Calculated properties

According to r2SCAN, Ag5Cd5Mg2 (No. 12) has a V/N of 18.8 Å³/atom. At the r2SCAN level, Be2Sn2AsP3 (C2) shows a magnetic moment per atom of 0.00 μ_B/atom. At the r2SCAN level, the CaHf2N3(10-13) surface (No. 164) shows a work function of 2.38 eV. At the r²SCAN+rVV10 level, Dy2AsS (Pmmn) shows a G of 62 GPa and a Young's modulus of 153 GPa. At the r2SCAN level, the CaNi2Si2(105) surface (No. 139) (no spin) shows a surface energy of 1.42 J/m². According to r2SCAN, Cu2I3Rb (No. 62) has a G of 7 GPa and a Young's modulus of 17 GPa. According to r²SCAN+rVV10, Hf3S6Sc (No. 12) has a V/N of 19.8 Å³/atom. According to r²SCAN0, F6HfSn (No. 225) has a heat of formation of -3.45 eV per atom.